## Ca2AlBiO6 in P21/c, (010) surface, 8.4 Å film
r2SCAN meta-GGA results
valence band maximum below the vacuum level: 6.0 eV

## orthorhombic GaVO₃(010) surface in Cmcm, film thickness 12.1 Å
r2SCAN meta-GGA results
remark: not the ground state
valence band maximum below the vacuum level: 4.0 eV

## In2Ga3As4Sb in I-4m2, (100) surface, 4.2 Å film
DFT (PBEsol) results
valence band maximum below the vacuum level: 4.6 eV

## orthorhombic CuSrS₂(001) surface in Cmcm, film thickness 4.5 Å
DFT (PBEsol) results
valence band maximum below the vacuum level: 5.0 eV

## rhombohedral Al₃GaBAs₅(11-20) surface in R3m, film thickness 7.8 Å
r²SCAN+D4 results
valence band maximum below the vacuum level: 5.4 eV

## tetragonal KCsS(100) surface in P4/nmm, film thickness 7.6 Å
r²SCAN+D3(BJ) results
valence band maximum below the vacuum level: 3.0 eV

## orthorhombic CaBaSi(010) surface in Pnma, film thickness 10.0 Å
DFT (PBEsol) results
valence band maximum below the vacuum level: 2.7 eV

## PdAsO4 in I41md, (110) surface, 9.2 Å film
DFT (PBEsol) results
valence band maximum below the vacuum level: 7.1 eV

## trigonal Al₄N₃P(11-20) surface in P3m1, film thickness 6.5 Å
r2SCAN meta-GGA results
valence band maximum below the vacuum level: 5.0 eV

## CsCl-type potassium fluoride(110) surface, film thickness 13.5 Å
DFT (PBEsol) results
valence band maximum below the vacuum level: 5.5 eV
experimental value: KF (Fm-3m): ionisation energy 10.44 eV (photoelectric threshold)

## monoclinic HgCd₄S₄Se(010) surface in Cm, film thickness 8.3 Å
HSE06 hybrid DFT results
valence band maximum below the vacuum level: 6.4 eV

## tetragonal MoFr₂OCl₅(100) surface in I4mm, film thickness 7.3 Å
BEEF-vdW results
valence band maximum below the vacuum level: 5.8 eV